Computed values

Q: What does DFT-r2SCAN give for a nitrogen interstitial defect neighboring niobium substituting for hafnium in m-HfO₂ (defect charge of +2)?
A: The Bader charge of Hf (one atom 3.1 Å from the defect's centre) is 2.65 e, the Bader charge of O (mean over 2 atoms 3.1 Å from the defect's centre) is -1.27 e, the Bader charge of Hf (one atom 3.3 Å from the defect's centre) is 2.65 e, the Bader charge of O (one atom 3.5 Å from the defect's centre) is -1.35 e, the Bader charge of Hf (one atom 3.5 Å from the defect's centre) is 2.65 e and the Bader charge of Hf (one atom 3.6 Å from the defect's centre) is 2.67 e.

Q: What does r2SCAN+rVV10 give for SnSSe stacked AbC CaB on a SnS₂ layer, its S side down and Se side up (S-Sn-Se) (registry given bottom first, anions in caps, strained to a shared lattice constant a) (remark: not checked against measurements)?
A: The energy relative to AbC AbC stacking is 78.04 meV per unit cell, the interlayer spacing between the facing atomic planes is 3.766 Å and the electrostatic potential step (vacuum above minus below) is 299.6 mV.

Task: estimate the LAK on r2SCAN geometries result for a Ga atom (bonded to 4 O at 1.79 to 1.87 Å) in amorphous Ga-Zn mixed oxide with a molar Ga-to-Zn ratio of 1:1 (quenched sample no. 5, free of defects) (remark: such values missed their lab check; a learned potential made the glass).
Answer: quadrupole coupling C_Q of ⁷¹Ga -19.7 MHz

Q: What does LAK on r2SCAN geometries give for an O atom (bonded to 2 Ga and 1 Zn; 3.78 Å from the defect) at interstitial H (charge +1; as a hydroxyl; nearest metals Ga at 2.4 Å, Ga at 2.5 Å, Zn at 2.8 Å, In at 3.4 Å and Zn at 3.5 Å) in amorphous In-Ga-Zn oxide (In:Ga:Zn = 1:3:6) (remark: such values missed their lab check; a learned potential made the glass)?
A: The quadrupole coupling C_Q of ¹⁷O is 5.09 MHz.

Task: estimate the rev-vdW-DF2 result for the band of the Si-O stretch of OH bonded to Si (mixed with the motion of the slab's own bonds; 3 modes per cell) at the reacting site after the step Ga-O-H* + HfCl4 → Ga-O-HfCl3* + HCl (earlier: GaMe3 binds at O-H and loses Me as CH4, then H2O replaces the grafted group's Me with OH, releasing CH4 (twice)) on α-cristobalite SiO2(101) with 4.9 single silanols per nm² (1.6 nm² cell) (remark: the product may have lower forms).
Answer: mean length of the stretching bonds 1.639 Å

Q: What does r2SCAN+rVV10 give for a Ge dangling bond (backed by two Ge and one O) near the interface of HfO2 on Ge(001) (0.4 Å into the Ge from interface 2, the lower (001) face of Ge against HfO2, total charge 0, reaction: among the atoms of Ge-H + HF, a step that breaks Ge-H, O-Hf, Hf-O, O-H and Hf-F and forms Ge-F, Hf-O and H-H) (remark: one path at one site in one model; a more direct path may be much lower; an end point may not be fully relaxed; may include a change elsewhere in the stack; more than one step, with one saddle converged; the path dips below its start; not checked against measurements)?
A: The forward barrier is 1.35 eV.

Q: What does r2SCAN+rVV10 give for one He atom in Sc₂O₃ (amorphous) (most stable site in a single supercell, center 2.06 Å from the nearest unperturbed host atom, shortest guest–host distance d(He–Sc) = 2.29 Å, static) (remark: a learned potential made the glass)?
A: The Bader charge of He is -0.04 e, the largest displacement of an atom of the glass is 0.28 Å and the strain energy of the glass is 0.08 eV.

Q: What does LC-ωPBE-D3(BJ)/SMD//B3LYP-D4 give for Ge–Si oxidation by H₂SO₅(aq) in SiGe modeled as the GeH(SiH₃)(OH)-SiH₃ cluster (+3 explicit H2O, [preassociated etchant] = 1 M, one-step oxidation) (remark: this method missed its lab check; ωB97M-V's barriers for Ge and SiGe are far above those from measured etch rates)?
A: The Gibbs energy barrier at 25 °C (largest rise from the reactants or any minimum reached first) is 95.8 kJ/mol and the log10 of the Eyring rate per bond in s⁻¹ (25 °C, 1 mol/L of preassociated etchant) is -4.0.